DFT results

[rev-vdW-DF2//r2SCAN+rVV10] OH-terminated α-cristobalite SiO2(101), 4.9 single SiOH/nm², reaction O-Co(EtCp)* + H2O → O-Co(OH)* + EtCpH (co-reactant's ligand exchange; following O-H* + Co(EtCp)2 → O-Co(EtCp)* + EtCpH; the grafted Co is bonded to one O and one OH of the surface), 1.63 nm² simulation cell (remark: not checked against measurements; its electronic state is in doubt): E_ads before reaction (negative = bound) = -1.24 eV
[ωB97M-V//r2SCAN+rVV10] OH-covered bixbyite In2O3(111), bridging OH site density 3.4 per nm², reaction OH* + NH3 → NH2* + H2O (surface group's replacement), 1.78 nm² simulation cell (remark: not checked against measurements): E_ads before reaction (negative = bound) = -1.07 eV, energy change on going from the separated reactants to the separated products = 0.29 eV, E(adsorbed products) − E(separated reactants), before desorption = -0.45 eV, E_des of the gaseous product = 0.74 eV
[rev-vdW-DF2//r2SCAN+rVV10] (100) surface of LiF, ligand transfer F* + Al(C2H5)3 → C2H5* + AlF(C2H5)2, which hands C2H5 to a top Li atom (originally bonded to 5 F), in-plane supercell area: 1.18 nm2 (remark: not checked against measurements): E_ads before reaction (negative = bound) = -0.98 eV, energy change of reaction, separated reactants to products after desorption = 1.61 eV, energy of the adsorbed products relative to the separated reactants, before desorption = 0.94 eV, desorption energy (E_des) of the gas-phase product = 0.67 eV
[rev-vdW-DF2//r2SCAN+rVV10] GaF3(01-12) with one added GaF3 unit, ligand transfer F* + AlCl(CH3)2 → CH3* + AlFCl(CH3), which hands CH3 to the added Ga atom (originally bonded to 6 F), 2.01 nm² cell (remark: not checked against measurements): E_ads before reaction (negative = bound) = -2.02 eV, energy change of reaction, separated reactants to products after desorption = -1.57 eV, energy of the adsorbed products relative to the separated reactants, before desorption = -1.73 eV, desorption energy (E_des) of the gas-phase product = 0.16 eV